We ran r²SCAN+rVV10 shifted to the HSE06 gap on K3Sm2ErSe6 (C2/m) and found that its refractive index at 589 nm (perpendicular to the ab plane) is 2.31, its refractive index at 589 nm (along b) is 2.50 and its refractive index at 589 nm (along a) is 2.50.
When YScGe2O7 (C2) is calculated with r²SCAN shifted to the HSE06 gap, the refractive index at long wavelengths is 1.80, the electronic permittivity is 3.25, the refractive index at 589 nm is 1.83, the birefringence at long wavelengths is 0.040, the birefringence at 589 nm is 0.042 and the Abbe number is 49.
We ran DFT-r2SCAN on Pd<sub>2</sub>Pt<sub>6</sub>Cu (P-6m2, No. 187) and found that its unscreened plasma energy of free electrons is 7.01 eV, its least unscreened plasma energy over polarisations is 3.99 eV, its plasmonic quality −ε1/ε2 at 633 nm is 0.97, its sunlight absorbed by an opaque piece is 22 %, its daylight through a 10 nm film is 21 % and its width of hyperbolic range is 0.00 eV.
We ran DFT-r2SCAN on Ti<sub>5</sub>ZnGa<sub>4</sub> (P4/mmm, No. 123) and found that its elastic constant (C11) is 223 GPa, its elastic constant (C12) is 59.3 GPa, its elastic constant (C13) is 92.2 GPa, its elastic constant (C33) is 185 GPa, its elastic constant (C44) is 114 GPa and its elastic constant (C66) is 51.7 GPa.